Simulation summary

1. the reaction SiH2F* → SiHF* + H* on Mo(111): harmonic transition-state theory on r2SCAN+rVV10//rev-vdW-DF2 (remark: the same calculation in rev-vdW-DF2 missed its lab check on barriers) log10 of the forward rate constant in s⁻¹ at 200 °C 10.6, log10 of the forward rate constant in s⁻¹ at 300 °C 11.1, log10 of the forward rate constant in s⁻¹ at 400 °C 11.4, log10 kb (s⁻¹ per site, unit coverages) at 300 °C 9.0
2. surface step NH₃* + I* ⟶ NH₂* + HI* on Al₃Ti(110) terminated by Al: harmonic transition-state theory on r2SCAN+rVV10//rev-vdW-DF2 (remark: the same calculation in rev-vdW-DF2 missed its lab check on barriers; a lower minimum lies just before the saddle) log10 k_fwd (s⁻¹ per site, unit coverages) at 200 °C -3.2, log10 k_fwd (s⁻¹ per site, unit coverages) at 300 °C -0.6, log10 k_fwd (s⁻¹ per site, unit coverages) at 400 °C 1.2
3. SiN(CH₃)₂* + H* → HN(CH₃)₂* + Si* on the Si-terminated PtSi(011) surface (b < a < c): harmonic transition-state theory on RPBE//rev-vdW-DF2 (remark: the saddle is only one stage's, and another may be higher; DFT didn't follow the whole path) log10 k_fwd (s⁻¹ per site, unit coverages) at 200 °C -0.1, log10 k_fwd (s⁻¹ per site, unit coverages) at 300 °C 2.4, log10 k_fwd (s⁻¹ per site, unit coverages) at 400 °C 4.2, log10 kb (s⁻¹ per site, unit coverages) at 300 °C 4.3
4. the reaction Ti(CH3CH(CH3)O)(NH)* + H* → Ti(NH)* + CH3CH(CH3)OH* on N/Ti-terminated TiN(100): harmonic transition-state theory on r2SCAN+rVV10//rev-vdW-DF2 (remark: the same calculation in rev-vdW-DF2 missed its lab check on barriers; the saddle is only one stage's, and another may be higher; DFT didn't follow the whole path) log10 k_fwd (s⁻¹ per site, unit coverages) at 200 °C -13.0, log10 k_fwd (s⁻¹ per site, unit coverages) at 300 °C -8.3, log10 k_fwd (s⁻¹ per site, unit coverages) at 400 °C -5.0, log10 kb (s⁻¹ per site, unit coverages) at 300 °C 11.0